Simulation summary

DFT-HSE06 gives Cu on the Pd site in SrPd$_4$In (space group F-43m) (1 out of 16) a substitution energy E$_{sub}$ of 0.23 eV.
HSEsol predicts that a substitutional Co impurity in rhombohedral Bi (space group R-3m) (1 out of 32) (remark: doubtful) has an electronic DOS in a window of about ±0.4 eV centered on the Fermi energy of 0.206 states/eV per atom.
r2SCAN+rVV10 gives SrPb$_2$O$_2$Cl$_2$ (space group C2/m) (remark: doubtful) an orientationally averaged effective hole mass (harmonic average) of 2.605 m₀.
DFT-PBEsol gives inverse Heusler Mn$_2$CoGe(110) surface (film 6.0 angstroms in thickness) (remark: doubtful) an average nearest-neighbor distance of 2.389 Å, a slab thickness between the outermost nuclei of 4.318 Å and a closest atom–atom distance of 2.331 Å.
DFT (LDA) gives the (100) surface of BaMg2AgSi (space group I4mm) (6.8 Å film) a work function of 3.61 eV.
DFT-HSE06 gives ordered Ta$_{0.5}$Nb$_{0.5}$C(11-20) surface (space group R3m) (film 4.6 angstroms in thickness) an electronic DOS in a window of about ±0.2 eV centered on the Fermi energy of 0.369 states/eV per atom.
DFT-PBEsol predicts that I on the Se site (site 1 of 4) in LaSe$_2$ (space group Pma2) (1 out of 16) has a calculated energy separation between the highest filled and lowest empty states of 0.000 eV.
vdW-DF-cx predicts that Ru on the Si site (site 1 of 2) in kyanite (Al$_2$SiO$_5$) (1 out of 4) (remark: doubtful: it includes the strain energy of another functional's geometry) has a substitution energy E$_{sub}$ of 8.03 eV.
HSEsol predicts that Pt$_2$Cu$_5$Ge(100) surface (space group Pbam) (film 5.2 angstroms in thickness) has a work function of 4.64 eV.
r2SCAN+rVV10 predicts that Na$_2$CN$_2$(010) surface (space group C2/m) (film 19.8 angstroms in thickness) (remark: doubtful: it includes the strain energy of another functional's geometry) has a specific surface energy of 0.44 J m⁻².
DFT-PBEsol predicts that a neutral Ga antisite on the Y site in ordered YCu$_2$Ga$_{0.5}$Al$_{1.5}$ (space group P-4m2) (pure-element reservoirs, 30-atom supercell) has an E$_{form}$ of 3.14 eV.
DFT-r2SCAN predicts that Sr$_2$P(001) surface (space group Fd-3m) (film 6.2 angstroms in thickness) has an electronic DOS in a window of about ±0.2 eV centered on the Fermi energy of 0.795 states/eV per atom.
DFT-HSE06 predicts that Y3CoAl3Sn2 (space group P-62m) has a calculated electronic band gap of 0.00 eV.
DFT-PBEsol gives a neutral vanadium vacancy defect (next to 6 N) in Ti$_3$V$_2$CN$_4$ (space group I4mm) (pure-element reservoirs, 50-atom supercell) an E$_{form}$ of 1.73 eV.
DFT-HSE06 gives Y$_2$IrSi (space group Amm2) an electronic DOS in a window of about ±0.2 eV centered on the Fermi energy of 0.518 states/eV per atom and an average electron speed at the Fermi level of 3.887 10⁵ m/s.
r2SCAN+D3(BJ)-ATM gives a neutral O interstitial in Mg3Pd (space group P63cm) (24-atom cell, Mg-rich) (remark: doubtful: it includes the strain energy of another functional's geometry) an E$_{form}$ of -4.02 eV.
BEEF-vdW predicts that TiCo$_7$Al$_8$ (space group Fd-3m) (long dopant–dopant distance) (remark: doubtful: it includes the strain energy of another functional's geometry) has an E(pair) − E(isolated defects) of 0.512 eV.
vdW-DF-cx gives TiVN$_2$ (space group P4/mmm) a Debye temperature (elastic) of 895.8 K.
DFT-HSE06 gives a neutral Zr antisite on the Hf site in HfZr$_2$TaN$_4$ (space group P-6m2) (cell size N$_{atoms}$ = 32) an electronic DOS in a window of about ±0.4 eV centered on the Fermi energy of 0.271 states/eV per atom.
PET-MAD-S 1.6 (machine-learned potential) gives Sr$_3$InAlSi$_2$ (space group Imm2) a mean atomic volume of 28.8 Å³ per atom.
DFT-r2SCAN gives KInSbH(11-20) surface (space group R3m) (film 9.1 angstroms in thickness) a calculated lowest direct bandgap of 1.458 eV.
MACE-MPA-0 (machine-learned potential) predicts that Pb on the In site in Ba$_2$InReO$_6$ (space group Fm-3m) (1 out of 4) has a substitution energy E$_{sub}$ of 1.18 eV.
SOGGA predicts that RhMnBaP2 (space group I-4m2) has an electronic DOS in a window of about ±0.2 eV centered on the Fermi energy of 0.505 states/eV per atom.
DFT-r2SCAN predicts that a neutral Ga-on-Pd antisite in BaPdGa6 (space group P4/mmm) (32-atom cell) has an electronic DOS in a window of about ±0.4 eV centered on the Fermi energy of 0.265 states/eV per atom.